Q: What does PET-OMat-S (machine-learned potential) give for a TaHf4N4(001) slab (I4/m, tetragonal) (6.8 Å film)?
A: The surface energy is 1.34 J/m².

Q: What does DFT (PBEsol) give for the (100) surface of MoRh2 (Pnma) (9.4 Å film)?
A: The density of states within about 0.2 eV of the Fermi level is 1.015 states/eV per atom.